- perovskite YGaO3 in Pnma: NEVPT2 energy of Cr³⁺'s ⁴T2 band 2.27 eV, energy of Cr³⁺'s ⁴T1(F) band 3.31 eV
- Ba2 O5 Sc2 in Ima2: NEVPT2 energy of Cr³⁺'s ⁴T2 band 1.72 eV, energy of Cr³⁺'s ⁴T1(F) band 2.73 eV